Computed values

fluorinated rutile GeO2(110) (5.6 nm⁻² terminal F, 5.6 nm⁻² bridging F), etch step *GeF + HCl(g) → *GeF-Cl + H (on 1 O) (HCl splitting its H-Cl bond), 1.07 nm² cell
functional: r²SCAN+rVV10
remark: other bonds change too; sensitive to the slab's thickness; charges from the smooth valence density
total Bader charge of the atoms that came from the gas (at the transition state): 0.14 e

bare α-quartz SiO2(0001), closed by siloxane bridges, reaction SiH(NMe2)3 → SiH(NMe2)2* + NMe2* (dissociative adsorption), 1.44 nm² cell
functional: r²SCAN+rVV10
remark: charges from the smooth valence density
total Bader charge of the atoms that came from the gas (at the transition state): 0.17 e

MoS2 monolayer missing one top S in every 16, etch step COF2(g) → COF (near the surface, with no covalent bond to it) + F (on 3 Mo) (COF2 breaking its C-F bond), 1.40 nm² cell
functional: r²SCAN+rVV10
remark: charges from the smooth valence density
total Bader charge of the atoms that came from the gas (at the transition state): -0.43 e
total Bader charge of the atoms that came from the gas (with the products adsorbed): -1.03 e

clean (110) AlAs, reaction H2Se(g) → SeH* + H* (dissociative adsorption; SeH goes to the Al atom and H to the As atom) at two bonded surface atoms (bare Al and bare As), 1.36 nm² cell
functional: r²SCAN+rVV10
remark: charges from the smooth valence density
total Bader charge of the atoms that came from the gas (at the transition state): -0.39 e
total Bader charge of the atoms that came from the gas (with the products adsorbed): -0.91 e